Computed values

orthorhombic PbCl2, neutral V_Cl (4-fold site), 24-atom cell / r²SCAN+rVV10 / cell spin magnetic moment: 1 μB / maximum atom-resolved spin moment: 0.121 μB